Calculated properties

amorphous Ga-Zn oxide (Ga:Zn = 5:1), O atom (bonded to 3 Ga and 1 Zn; 2.41 Å from the defect) at an O vacancy holding two H (charge 0; as two H on metals; the missing O was bonded to 3 Ga; nearest metals Ga at 1.9 Å, Ga at 2.1 Å, Ga at 2.6 Å, Ga at 3.0 Å and Ga at 3.4 Å) / r2SCAN (remark: such values missed their lab check; a learned potential made the glass) / ¹⁷O quadrupolar coupling constant C_Q: 4.46 MHz / quadrupole asymmetry parameter η: 0.37
indium zinc oxide (amorphous, 5 In per 1 Zn), O atom (bonded to 3 In; 3.78 Å from the defect) at an O vacancy (charge +2; the missing O was bonded to 4 In; nearest metals In at 2.4 Å, In at 2.4 Å, In at 2.5 Å, In at 2.6 Å and Zn at 3.7 Å) / HSE06 on r2SCAN geometries (remark: such values missed their lab check; a learned potential made the glass) / ¹⁷O quadrupolar coupling constant C_Q: 4.82 MHz
indium gallium oxide (amorphous, 2 In per 1 Ga), O atom (bonded to 3 In and 1 Ga; 2.83 Å from the defect) at an O vacancy (charge 0; the missing O was bonded to 2 In and 1 Ga; nearest metals Ga at 1.7 Å, In at 1.9 Å, In at 2.4 Å, In at 3.0 Å and Ga at 3.1 Å) / HSE06 on r2SCAN geometries (remark: such values missed their lab check; a learned potential made the glass) / ¹⁷O quadrupolar coupling constant C_Q: 3.55 MHz
amorphous mixed oxide of indium, gallium and zinc in the atomic proportions 2:1:2, O atom (bonded to 2 In, 1 Ga and 1 Zn at 1.85 to 2.56 Å), undefected host, quenched structure no. 7 / r2SCAN (remark: such values missed their lab check; a learned potential made the glass) / ¹⁷O quadrupolar coupling constant C_Q: 3.42 MHz / quadrupole asymmetry parameter η: 0.88
indium zinc oxide (amorphous, 1 In per 2 Zn), O atom (bonded to 2 In and 2 Zn; 2.61 Å from the defect) at interstitial H (charge -1; as H on metal; nearest metals Zn at 1.6 Å, In at 2.2 Å, Zn at 2.4 Å, In at 3.1 Å and Zn at 3.1 Å) / r2SCAN (remark: such values missed their lab check; a learned potential made the glass; usually not the lowest form at this charge) / ¹⁷O quadrupolar coupling constant C_Q: -3.04 MHz / quadrupole asymmetry parameter η: 0.24
amorphous In-Ga-Zn oxide (In:Ga:Zn = 4:1:1), O atom (bonded to 2 In and 1 Ga; to 3 In and 1 Ga without the defect; 2.90 Å from the defect) at an O vacancy holding one H (charge +1; as H on metal; the missing O was bonded to 3 In; nearest metals In at 2.1 Å, In at 2.2 Å, In at 2.2 Å, In at 3.0 Å and In at 3.5 Å) / HSE06 on r2SCAN geometries (remark: such values missed their lab check; a learned potential made the glass; the sign means little, as η is near 1) / ¹⁷O quadrupolar coupling constant C_Q: 3.47 MHz
gallium zinc oxide (amorphous, 1 Ga per 1 Zn), O atom (neighbours Ga at 1.89 Å (which has 4 O), Ga at 1.90 Å (4 O), Ga at 1.99 Å (4 O), Zn at 2.48 Å (4 O); 2.62 Å from the defect) at an O vacancy (charge +2; the missing O was bonded to 1 Ga and 3 Zn; nearest metals Ga at 2.2 Å, Zn at 2.7 Å, Zn at 2.8 Å, Zn at 2.8 Å and Zn at 3.1 Å) / LAK on r2SCAN geometries (remark: such values missed their lab check; a learned potential made the glass; includes a lasting rearrangement of the glass) / ¹⁷O quadrupolar coupling constant C_Q: 3.01 MHz / quadrupole asymmetry parameter η: 0.40
amorphous mixed oxide of indium, gallium and zinc in the atomic proportions 3:2:1, O atom (bonded to 2 In and 1 Ga; to 3 In and 1 Ga without the defect; 2.12 Å from the defect) at an O vacancy (charge +2; the missing O was bonded to 2 In, 1 Ga and 1 Zn; nearest metals In at 2.4 Å, In at 2.5 Å, Ga at 2.6 Å, Zn at 2.9 Å and Zn at 3.0 Å) / HSE06 on r2SCAN geometries (remark: such values missed their lab check; a learned potential made the glass) / ¹⁷O quadrupolar coupling constant C_Q: 5.90 MHz
amorphous mixed oxide of indium, gallium and zinc in the atomic proportions 5:1:6, O atom (bonded to 2 In and 1 Zn; to 3 In and 1 Zn without the defect; 2.89 Å from the defect) at an O vacancy holding one H (charge -1; as H on metal; the missing O was bonded to 1 In and 2 Zn; nearest metals Zn at 1.9 Å, Zn at 2.0 Å, In at 2.4 Å, In at 2.7 Å and Zn at 2.8 Å) / r2SCAN (remark: such values missed their lab check; a learned potential made the glass; metals trap two of the electrons, and in HSE06 such forms are almost never as stable as charge +1) / ¹⁷O quadrupolar coupling constant C_Q: 2.10 MHz / quadrupole asymmetry parameter η: 0.65
amorphous In-Ga oxide (In:Ga = 3:1), O atom (bonded to 3 In and 1 Ga at 1.94 to 2.38 Å), defect-free, quenched sample 5 / r2SCAN (remark: such values missed their lab check; a learned potential made the glass) / ¹⁷O quadrupolar coupling constant C_Q: -1.98 MHz / quadrupole asymmetry parameter η: 0.21
gallium zinc oxide (amorphous, 2 Ga per 1 Zn), O atom (bonded to 2 Ga and 1 Zn at 1.84 to 1.98 Å), undefected host, quenched structure no. 7 / HSE06 on r2SCAN geometries (remark: such values missed their lab check; a learned potential made the glass) / ¹⁷O quadrupolar coupling constant C_Q: 4.40 MHz
amorphous In-Ga-Zn oxide (In:Ga:Zn = 1:2:1), O atom (bonded to 2 In and 1 Ga; 3.83 Å from the defect) at an O vacancy holding one H (charge +1; as H on metal; the missing O was bonded to 1 In and 2 Ga; nearest metals Ga at 1.9 Å, In at 2.1 Å, Ga at 2.4 Å, Zn at 2.8 Å and In at 3.6 Å) / HSE06 on r2SCAN geometries (remark: such values missed their lab check; a learned potential made the glass) / ¹⁷O quadrupolar coupling constant C_Q: 5.29 MHz
amorphous In-Ga-Zn oxide (In:Ga:Zn = 2:1:3), O atom (bonded to 1 In and 3 Zn; to 2 In and 2 Zn without the defect; 3.73 Å from the defect) at an O vacancy holding one H (charge -1; as H on metal; the missing O was bonded to 3 In and 1 Zn; nearest metals In at 2.0 Å, In at 2.1 Å, Zn at 2.4 Å, Zn at 3.2 Å and Zn at 3.2 Å) / LAK on r2SCAN geometries (remark: such values missed their lab check; a learned potential made the glass; it may ionize in a larger cell; metals trap two of the electrons, and in HSE06 such forms are almost never as stable as charge +1; includes a lasting rearrangement of the glass) / ¹⁷O quadrupolar coupling constant C_Q: -1.61 MHz
indium gallium oxide (amorphous, 1 In per 5 Ga), O atom (bonded to 1 In and 3 Ga; 2.94 Å from the defect) at an O vacancy holding two H (charge +2; as one H on metal and a hydroxyl; the missing O was bonded to 3 Ga; nearest metals Ga at 1.9 Å, Ga at 2.2 Å, Ga at 2.3 Å, In at 3.5 Å and Ga at 3.7 Å) / HSE06 on r2SCAN geometries (remark: such values missed their lab check; a learned potential made the glass) / ¹⁷O quadrupolar coupling constant C_Q: 2.80 MHz
indium gallium oxide (amorphous, 1 In per 1 Ga), O atom (bonded to 2 In and 1 Ga; 3.19 Å from the defect) at an O vacancy (charge 0; the missing O was bonded to 3 In and 1 Ga; nearest metals In at 1.7 Å, In at 2.0 Å, In at 2.4 Å, Ga at 2.4 Å and Ga at 3.4 Å) / HSE06 on r2SCAN geometries (remark: such values missed their lab check; a learned potential made the glass) / ¹⁷O quadrupolar coupling constant C_Q: 4.41 MHz
indium gallium oxide (amorphous, 1 In per 2 Ga), O atom (bonded to 2 In and 2 Ga; 2.90 Å from the defect) at interstitial H (charge -1; as H on metal; nearest metals Ga at 1.7 Å, In at 1.9 Å, Ga at 3.1 Å, Ga at 3.2 Å and In at 3.2 Å) / HSE06 on r2SCAN geometries (remark: such values missed their lab check; a learned potential made the glass; usually not the lowest form at this charge; includes a lasting rearrangement of the glass) / ¹⁷O quadrupolar coupling constant C_Q: -2.82 MHz
indium zinc oxide (amorphous, 1 In per 5 Zn), O atom (bonded to 4 Zn; 3.77 Å from the defect) at interstitial H (charge -1; as a hydroxyl; nearest metals Zn at 2.4 Å, Zn at 2.4 Å, In at 2.6 Å, Zn at 2.7 Å and In at 2.9 Å) / LAK on r2SCAN geometries (remark: such values missed their lab check; a learned potential made the glass; it may ionize in a larger cell; metals trap two of the electrons, and in HSE06 such forms are almost never as stable as charge +1) / ¹⁷O quadrupolar coupling constant C_Q: 1.16 MHz
amorphous mixed oxide of indium, gallium and zinc in the atomic proportions 10:1:1, O atom (bonded to 4 In; 3.87 Å from the defect) at interstitial H (charge -1; as H on metal; nearest metals In at 1.7 Å, In at 2.0 Å, In at 3.1 Å, In at 3.5 Å and Ga at 3.7 Å) / LAK on r2SCAN geometries (remark: such values missed their lab check; a learned potential made the glass; usually not the lowest form at this charge) / ¹⁷O quadrupolar coupling constant C_Q: 3.38 MHz
amorphous-phase Ga2O3, O atom (bonded to 3 Ga at 1.84 to 2.07 Å), undefected host, quenched structure no. 7 / r2SCAN (remark: such values missed their lab check; a learned potential made the glass) / ¹⁷O quadrupolar coupling constant C_Q: 5.51 MHz / quadrupole asymmetry parameter η: 0.25
gallium zinc oxide (amorphous, 1 Ga per 2 Zn), O atom (bonded to 4 Zn; 3.63 Å from the defect) at an O vacancy holding two H (charge +2; as one H on metal and a hydroxyl; the missing O was bonded to 4 Zn; nearest metals Zn at 1.8 Å, Zn at 1.9 Å, Zn at 2.1 Å, Zn at 2.4 Å and Zn at 3.4 Å) / HSE06 on r2SCAN geometries (remark: such values missed their lab check; a learned potential made the glass) / ¹⁷O quadrupolar coupling constant C_Q: 2.15 MHz
amorphous InGaZnO4 of low density (5.24 g/cm³), O atom (bonded to 1 In and 2 Ga; 3.84 Å from the defect) at interstitial H (charge -1; as a hydroxyl; nearest metals Zn at 2.5 Å, Zn at 2.6 Å, In at 2.8 Å, Ga at 2.9 Å and Zn at 3.1 Å) / r2SCAN (remark: such values missed their lab check; a learned potential made the glass; the structure isn't a minimum in HSE06; metals trap two of the electrons, and in HSE06 such forms are almost never as stable as charge +1; the sign means little, as η is near 1) / ¹⁷O quadrupolar coupling constant C_Q: 4.54 MHz / quadrupole asymmetry parameter η: 0.92
amorphous mixed oxide of indium, gallium and zinc in the atomic proportions 5:1:3, O atom (bonded to 2 In and 2 Zn; 3.08 Å from the defect) at an O vacancy holding one H (charge -1; as H on metal; the missing O was bonded to 2 In, 1 Ga and 1 Zn; nearest metals Ga at 1.8 Å, In at 2.1 Å, In at 2.2 Å, Zn at 2.2 Å and In at 3.5 Å) / r2SCAN (remark: such values missed their lab check; a learned potential made the glass; it may ionize in a larger cell; metals trap two of the electrons, and in HSE06 such forms are almost never as stable as charge +1) / ¹⁷O quadrupolar coupling constant C_Q: 0.87 MHz / quadrupole asymmetry parameter η: 0.79
amorphous In2O3, O atom (bonded to 4 In at 2.10 to 2.30 Å) (the higher in coupling of 2 such), defect-free, quenched sample 5 / HSE06 on r2SCAN geometries (remark: such values missed their lab check; a learned potential made the glass) / ¹⁷O quadrupolar coupling constant C_Q: -1.85 MHz
amorphous mixed oxide of indium, gallium and zinc in the atomic proportions 2:1:1, O atom (bonded to 1 In, 1 Ga and 1 Zn; 3.23 Å from the defect) at an O vacancy holding one H (charge -1; as H on metal; the missing O was bonded to 3 In and 1 Zn; nearest metals Zn at 1.7 Å, In at 1.9 Å, In at 2.0 Å, In at 2.4 Å and Ga at 3.7 Å) / HSE06 on r2SCAN geometries (remark: such values missed their lab check; a learned potential made the glass; it may ionize in a larger cell; metals trap two of the electrons, and in HSE06 such forms are almost never as stable as charge +1) / ¹⁷O quadrupolar coupling constant C_Q: 5.48 MHz